Calculated properties

compound; symmetry; functional; bulk modulus [GPa]
V2SiO4; Fd-3m, No. 227; r2SCAN; 207
NbS2I2; C2/m, No. 12; r2SCAN+D4; 19
Ti3Sn9O16; C222; r2SCAN; 71
CsRbCa2HfNb2O10; P2_1/c, No. 14; r2SCAN; 68